{"formula": "TiMo2TaS8", "sg": "P-6m2, hexagonal", "xc": "r²SCAN+D3(BJ)", "DOS within ~0.4 eV of EF [states/eV per atom]": 0.290}
{"formula": "HfNiAgAl", "sg": "F-43m, cubic", "xc": "HSE12", "wavenumber of the lowest-lying optical phonon at the Brillouin zone centre (negative if imaginary) [cm-1]": 130.2}
{"formula": "Zr3Nb3Ir2", "sg": "Pmm2, orthorhombic", "xc": "PET-OMat-S (machine-learned potential)", "V/N [Å3/atom]": 18.6}
{"formula": "TiTaGe", "sg": "P4/nmm, tetragonal", "xc": "LDA", "calculated E_gap [eV]": 0.00}